α-quartz SiO2, complex of an Al dopant on a Si site and a Ge dopant on a Si site, charge -1, C1 symmetry, local vibrational mode: the only one, mostly of atoms other than the defect's Al, in a phonon gap
functional: HSE06 at r2SCAN's lattice
remark: its lab check passed, but had no case like this
vibrational frequency in the harmonic approximation: 974 1/cm

uncovered (110) face of molybdenum, Ga atom (bonded to 4 Mo of the surface) of reacted GaCl3 (split into Ga (on Mo) and 3 × Cl (on Mo)), surface concentration Γ = 0.89 nm⁻²
functional: r2SCAN+rVV10
remark: other products may be lower
shortest Ga(adsorbate)–Mo(surface) bond length: 2.50 Å
maximum bond length r_max(Ga–Mo_surf): 2.98 Å
z coordinate relative to the highest non-hydrogen atom of the slab without adsorbate: 2.0 Å

reaction RuCp2* → Ru(Cp)* + (Cp)* on Ru(10-15) precovered with 1.8 (Cp) per nm², in-plane cell area 1.69 nm²
functional: harmonic transition-state theory on rev-vdW-DF2
remark: this method missed its lab check on clean surfaces' barriers; the barrier may be too high, as the path starts above the reactants' lowest state; may be too fast, as any rise to the separated fragments isn't counted
log10 of the rate constant of the forward reaction in s⁻¹ at 200 °C: 6.6
log10 of the rate constant of the forward reaction in s⁻¹ at 300 °C: 7.7
log10 of the rate constant of the forward reaction in s⁻¹ at 400 °C: 8.5
log10 of the reactive sticking coefficient at 300 °C, neglecting site blocking by the layer: 0.0

3R-MoS2, W interstitial defect
functional: DD-RSH-CAM
remark: a lower state may be missing; this method missed its lab check on levels
0–0 transition energy for electron capture starting from charge state +2: 0.80 eV
lattice relaxation energy for electron capture by the +2 charge state: 0.05 eV
luminescence peak if a centre of charge +2 captures an electron radiatively: 0.75 eV
emission FWHM at 300 K for electron capture in charge state +2: 0.12 eV

WSi2 (I4/mmm), In diffusion via vacancies, substitutional on the Si site, paired with V_Si
functional: r2SCAN meta-GGA
remark: not checked against measurements; may not be converged with the cell's size
vacancy–solute binding energy, positive for attraction: 0.19 eV

the reaction Ta(N(CH3)2)2* + H* → Ta(N(CH3)2)* + HN(CH3)2* on Al-terminated Al3Ta(110)
functional: optB88-vdW//rev-vdW-DF2
remark: the same calculation in rev-vdW-DF2 missed its lab check; the saddle is only one stage's, and another may be higher; DFT didn't follow the whole path
activation energy relative to the separately adsorbed reactants: 1.25 eV

adsorbed N2O on a fluorinated wz-ZnO (10-10) surface carrying 11.9 F atoms per nm², intact molecule, surface coverage 0.75 nm^-2
functional: r2SCAN+rVV10
remark: the surface is metastable, as it has a lower form
slab deformation energy: 0.09 eV
distortion energy of the adsorbate, E_dist,ads: 0.00 eV
interaction energy of adsorbate and substrate frozen in their adsorbed geometries: -0.46 eV
E_ads,nl (nonlocal dispersion part of the adsorption energy): -0.18 eV
adsorption ΔZPE: 0.02 eV
highest harmonic vibrational frequency of the adsorbate: 2353 1/cm

tungstenite (WS2) (P6_3/mmc), B dopant on a W site
functional: HSE06 hybrid DFT
remark: not checked against measurements
acceptor ionization energy (-1/0): 0.34 eV
E_CBM - E(-1/0): 1.25 eV
E(-2/-1) - E_VBM: 1.12 eV
E_CBM - E(-2/-1): 0.47 eV

the reaction CH3C(O)2CHC(CH3)O* → acac* + O* on Co(0001), acac: acetylacetonate
functional: r2SCAN+rVV10//rev-vdW-DF2
remark: the same calculation in rev-vdW-DF2 missed its lab check
transition-state energy relative to the adsorbed reactant: 0.18 eV

Si(100)-(2×1), with one H on each dimer atom, adsorbed product of the step Si-H* + SiMe3(NMe2) → Si-SiMe3* + HNMe2, coverage 0.85 per nm²
functional: r2SCAN on r2SCAN+rVV10 geometries
remark: the product may have lower forms
adsorbate-induced VL shift vs. the surface before adsorption: -0.31 eV

single Hf-for-Pt substitution in the uppermost atomic plane of Pt(111)
functional: BEEF-vdW on rescaled rev-vdW-DF2 geometries
remark: the same calculation in rev-vdW-DF2 missed its lab check on pure metals
ΔE_sub (Hf from Hf(s), Pt to Pt(s)): -3.75 eV
energy change on moving the impurity to this site from an equivalent site 4.6 Å below the surface: 0.78 eV

a-InGaZnO4 obtained at a quenching rate of 270 K ps⁻¹, Ga atom (bonded to 4 O; 3.55 Å from the defect) at interstitial H (charge +1; as a hydroxyl; nearest metals Ga at 2.4 Å, Zn at 2.5 Å, Zn at 2.6 Å, In at 2.9 Å and Zn at 2.9 Å)
functional: r2SCAN meta-GGA
remark: such values missed their lab check; a learned potential made the glass; includes a lasting rearrangement of the glass
⁷¹Ga quadrupole coupling constant (C_Q): 7.9 MHz
electric field gradient asymmetry parameter: 0.68

otherwise H-covered 4H-SiC(0001) with bilayer steps, reaction Al(CH3)3(g) → Al(CH3)2* + CH3* (dissociative adsorption; Al(CH3)2 goes to the C atom and CH3 to the Si atom) at an atom of a step's edge and a top atom bonded to it (bare C and bare Si), 2.62 nm² cell
functional: r2SCAN+rVV10
length of the newly formed Al-C bond in the product: 2.02 Å
length of the newly formed C-Si bond in the product: 1.88 Å

beta-Si3N4 (P63/m), C on N's site next to a vacancy of N, in its lowest form at each charge
functional: HSE06 hybrid DFT
remark: not checked against measurements
defect relaxation volume for q = 0: 0.5 Å³
rate of change of formation energy with (001) in-plane biaxial tensile strain at charge 0: 10 meV/%
strain sensitivity of the defect formation energy under [100] uniaxial tensile stress, signed minimum over orientations (q = 0): 2 meV/%
strain derivative of the defect formation energy for uniaxial stress along [100] (tensile strain positive), charge state 0, maximum over defect orientations: 5 meV/%

bare (100) face of TiN, reaction Mo(NMe2)4 → C8H23MoN4* + H* (by C-H scission, on the surface's metal atoms; Mo(NMe2)4 = tetrakis(dimethylamido)molybdenum) at a full inhibitor layer of aniline (bound by aniline → C6H6N* + ½ H2; 4.5 per nm²), A = 1.78 nm², P = 10 Pa
functional: transition-state theory on optB88-vdW//r2SCAN+rVV10
remark: not checked against measurements; from a constrained structure, not a true saddle; its electronic state is in doubt; the inhibitors move aside, over an unknown barrier; with estimated vibrations
lg(k/s⁻¹) for the reaction starting from the adsorbed state, 250 °C: -32.9

Sc-doped tetragonal (P42/nmc) HfO2 with Sc on 6.25% of cation sites and compensating vacancies on 1.56% of O sites, Hf30Sc2O63 SQS supercell, one configuration, matched to the polar phase's (001) plane at 0% biaxial strain, own lowest-energy orientation
functional: r2SCAN+rVV10
remark: the tetragonal cell is distorted, and is tetragonal only on average
mean net Bader charge of Sc: 2.12 e
mean net Bader charge of Hf: 2.73 e
mean net Bader charge of O: -1.37 e